Simulation summary

## one HF molecule on free-standing graphene with a six-atom hole (one ring) whose 6 rim atoms are replaced by O, at the transition state for passing through
r2SCAN+rVV10 results
guest-induced pore widening (mean lateral shift of the nearest atoms away from the guest): -0.01 Å
maximum atomic displacement in the sheet: 0.01 Å
strain energy of the sheet: 0.01 eV
net spin magnetic moment μs: 0.00 Bohr magnetons